First-principles data

When the ligand transfer F* + HCOOH → HCOO* + HF, which hands HCOO to a top Zr atom (originally bonded to 6 F) on β-ZrF4(-111) surface (1.80 nm^2 surface supercell) is calculated with r2SCAN+rVV10 (remark: the product has a lower form), the length of the newly formed O-Zr bond in the product is 1.92 Å.